{"formula": "an isolated pair of neutral In and Bi atoms", "case": "lowest electronic state found, relative to the separate atoms", "xc": "scalar-relativistic r²SCAN", "remark": "not checked against measurements; lacks spin-orbit coupling, which matters here", "interaction energy (1.2 Å apart) [eV]": 146.4, "interaction energy (1.3 Å apart) [eV]": 94.55, "interaction energy (1.4 Å apart) [eV]": 61.44, "interaction energy (1.5 Å apart) [eV]": 40.06, "interaction energy (1.6 Å apart) [eV]": 26.09, "interaction energy (1.8 Å apart) [eV]": 10.72}